transition-state theory on HSE06-D3(BJ)//r²SCAN+rVV10 predicts that the reaction H2O(g) → OH* + H* (dissociative adsorption; OH goes to the Ga rest atom and H to the Ga adatom) at an adatom and the nearest rest atom (bare Ga and bare Ga) on clean GaN(0001)-2×2 with Ga adatoms (1.05 nm² cell) (remark: r2SCAN+rVV10 missed its lab check on barriers) has a log10 of the reaction rate per free site in s⁻¹ from the gas at 1 Torr and 1100 °C of 4.7, a log10(k/s⁻¹) from the adsorbed state at 700 °C of 9.7, a log10(k/s⁻¹) from the adsorbed state at 900 °C of 10.2 and a log10(k/s⁻¹) from the adsorbed state at 1100 °C of 10.6. transition-state theory on r²SCAN+rVV10 gives the reaction PH3(g) → PH2* + H* (dissociative adsorption) at the two atoms of one dimer (bare As and bare As) on clean GaAs(001)-c(4×4)β (the dimer is the middle one of its block, 1.28 nm² cell) (remark: this method missed its lab check on barriers) a log10 of the reaction rate per free site in s⁻¹ from the gas at 1 Torr and 400 °C of -9.5, a log10 of the reaction rate per free site in s⁻¹ from the gas at 1 Torr and 550 °C of -7.2, a log10 of the reaction rate per free site in s⁻¹ from the gas at 1 Torr and 700 °C of -5.6, a log10(k/s⁻¹) from the adsorbed state at 400 °C of -2.0 and a log10(k/s⁻¹) from the adsorbed state at 550 °C of 0.5. transition-state theory on rev-vdW-DF2//r²SCAN+rVV10 predicts that the ligand transfer F* + SiCl(CH3)3 → Cl* + SiF(CH3)3, which hands Cl to a top Si atom (originally bonded to 3 O and 1 F) on α-cristobalite SiO2(101) with 4.9 F per nm² (1.63 nm² cell) (remark: r2SCAN+rVV10 missed its lab check on barriers) has a log10 of the reaction rate per free site (s⁻¹) from the gas at 1 Torr and 150 °C of -18.0, a log10 of the reaction rate per free site (s⁻¹) from the gas at 1 Torr and 250 °C of -14.5, a log10 of the reaction rate per free site (s⁻¹) from the gas at 1 Torr and 350 °C of -12.1, a log10(k/s⁻¹) from the adsorbed state at 150 °C of -10.3, a log10(k/s⁻¹) from the adsorbed state at 250 °C of -6.2 and a log10(k/s⁻¹) from the adsorbed state at 350 °C of -3.4. transition-state theory on r²SCAN+rVV10 gives the reaction SiH4(g) + Cl* → SiH3* + HCl(g) (exchange with a surface group; the two bonds swap partners) at a surface Si atom on (2×1) phase of Cl-covered Si(001) (cell cross-section 2.36 nm² parallel to the surface) (remark: not checked against measurements; other bonds change too) a log10 of the reaction rate per free site in s⁻¹ from the gas at 1 Torr and 400 °C of -10.6, a log10 of the reaction rate per free site in s⁻¹ from the gas at 1 Torr and 600 °C of -7.4, a log10 of the reaction rate per free site in s⁻¹ from the gas at 1 Torr and 800 °C of -5.3 and a log10 of the reaction rate per free site in s⁻¹ from the gas at 1 Torr and 1000 °C of -3.9. transition-state theory on rev-vdW-DF2//r²SCAN+rVV10 predicts that the reaction AsH3(g) + H* → AsH2* + H2(g) (exchange with a surface group; the two bonds swap partners) at a surface Ge atom on H-covered Ge(110) (1.36 nm² cell) (remark: not checked against measurements) has a log10 of the reaction rate per free site in s⁻¹ from the gas at 1 Torr and 300 °C of -10.6, a log10 of the reaction rate per free site in s⁻¹ from the gas at 1 Torr and 400 °C of -8.6 and a log10 of the reaction rate per free site in s⁻¹ from the gas at 1 Torr and 500 °C of -7.0. transition-state theory on rev-vdW-DF2//r²SCAN+rVV10 predicts that the ligand transfer F* + SiCl4 → Cl* + SiFCl3, which hands Cl to a top Ti atom (originally bonded to 4 O and 2 F) on fluorinated anatase TiO2(101) with an F coverage of 10.3 nm⁻² (simulation cell with a 1.16 nm² cross-section parallel to the surface) (remark: r2SCAN+rVV10 missed its lab check on barriers) has a log10 of the reaction rate per free site (s⁻¹) from the gas at 1 Torr and 150 °C of -13.0, a log10 of the reaction rate per free site (s⁻¹) from the gas at 1 Torr and 250 °C of -10.4, a log10 of the reaction rate per free site (s⁻¹) from the gas at 1 Torr and 350 °C of -8.6, a log10(k/s⁻¹) from the adsorbed state at 150 °C of -4.7, a log10(k/s⁻¹) from the adsorbed state at 250 °C of -1.6 and a log10(k/s⁻¹) from the adsorbed state at 350 °C of 0.5. transition-state theory on r²SCAN+rVV10 gives the reaction N-H* + SiHCl3 → N-SiHCl2* + HCl (first ligand exchange) on β-Si3N4(0001) with 6.0 NH2 and 6.0 NH per nm² (1.50 nm² cell) (remark: this method missed its lab check on barriers; a lower path may exist) a log10 of the reaction rate per free site in s⁻¹ from the gas at 1 Torr and 100 °C of 4.1, a log10 of the reaction rate per free site in s⁻¹ from the gas at 1 Torr and 200 °C of 3.3, a log10 of the reaction rate per free site in s⁻¹ from the gas at 1 Torr and 300 °C of 2.9 and a log10 of the reaction rate per free site in s⁻¹ from the gas at 1 Torr and 400 °C of 2.6. transition-state theory on RPBE//r²SCAN+rVV10 predicts that the reaction SiH3CH3(g) → SiH3* + CH3* (dissociative adsorption; SiH3 goes to the Ge atom and CH3 to the Si atom) at neighbouring atoms of two dimers in one row (bare Si and bare Ge) on otherwise H-covered Si(001) with a (2×1) reconstruction (cell cross-section 2.36 nm² parallel to the surface) (remark: r2SCAN+rVV10 missed its lab check on barriers) has a log10 of the reaction rate per free site in s⁻¹ from the gas at 1 Torr and 400 °C of -6.9, a log10 of the reaction rate per free site in s⁻¹ from the gas at 1 Torr and 600 °C of -4.9, a log10 of the reaction rate per free site in s⁻¹ from the gas at 1 Torr and 800 °C of -3.6 and a log10 of the reaction rate per free site in s⁻¹ from the gas at 1 Torr and 1000 °C of -2.7. transition-state theory on RPBE//r²SCAN+rVV10 gives the reaction SiH3CH3(g) → SiH2CH3* + H* (dissociative adsorption) at the two atoms of one dimer (bare Si and bare Si) on clean Si(001)-(2×1) surface with one Sn substituted just below the reaction site (cell cross-section 2.36 nm² parallel to the surface) (remark: r2SCAN+rVV10 missed its lab check on barriers) a log10 of the reaction rate per free site in s⁻¹ from the gas at 1 Torr and 400 °C of -0.8, a log10 of the reaction rate per free site in s⁻¹ from the gas at 1 Torr and 600 °C of -0.1, a log10 of the reaction rate per free site in s⁻¹ from the gas at 1 Torr and 800 °C of 0.3 and a log10 of the reaction rate per free site in s⁻¹ from the gas at 1 Torr and 1000 °C of 0.6. transition-state theory on HSE06-D3(BJ)//r²SCAN+rVV10 gives the etch step (*C)3CH + H2O(g) → (*C)3C(OH) + H2(g) (H2O replacing H) on diamond(111), with one H on each top C atom (simulation cell with a 0.88 nm² cross-section parallel to the surface) (remark: r2SCAN+rVV10 missed its lab check on barriers) a log10 of the reaction rate per free site (s⁻¹) from the gas at 1 Torr and 25 °C of -65.0, a log10 of the reaction rate per free site (s⁻¹) from the gas at 1 Torr and 250 °C of -35.1, a log10 of the reaction rate per free site (s⁻¹) from the gas at 1 Torr and 600 °C of -18.8 and a log10(k/s⁻¹) from the adsorbed state at 25 °C of -58.3. transition-state theory on rev-vdW-DF2//r²SCAN+rVV10 gives the etch step SF6(g) → F (on 3 Mo) + SF5 (near the surface, with no covalent bond to it), where the SF5 is held as an anion (SF6 breaking its S-F bond) on monolayer MoS2, with one top S in 16 missing (computational cell spanning 1.40 nm² in the surface plane) (remark: not checked against measurements) a log10 of the reaction rate per free site in s⁻¹ from the gas phase at 1 Torr and 25 °C of -1.0, a log10 of the reaction rate per free site in s⁻¹ from the gas phase at 1 Torr and 250 °C of 0.9, a log10 of the reaction rate per free site in s⁻¹ from the gas phase at 1 Torr and 600 °C of 2.2, a log10(k/s⁻¹) for barrier crossing from the adsorbed state at 25 °C of 5.3, a log10(k/s⁻¹) for barrier crossing from the adsorbed state at 250 °C of 8.7 and a log10(k/s⁻¹) for barrier crossing from the adsorbed state at 600 °C of 10.6. transition-state theory on rev-vdW-DF2//r²SCAN+rVV10 gives the etch step SF6(g) → 3 F (each on 1 Rh) + SF3 (near the surface, with no covalent bond to it), where the SF3 is held as a cation (SF6 breaking its S-F bond) on (111)-oriented rhodium with a clean surface (simulation cell with a 0.99 nm² cross-section parallel to the surface) (remark: not checked against measurements; its electronic state is in doubt; r2SCAN+rVV10's magnetism here may be an artefact) a log10 of the reaction rate per free site (s⁻¹) from the gas at 1 Torr and 25 °C of 3.1, a log10 of the reaction rate per free site (s⁻¹) from the gas at 1 Torr and 250 °C of 3.6, a log10 of the reaction rate per free site (s⁻¹) from the gas at 1 Torr and 600 °C of 4.2 and a log10(k/s⁻¹) from the adsorbed state at 25 °C of 10.7.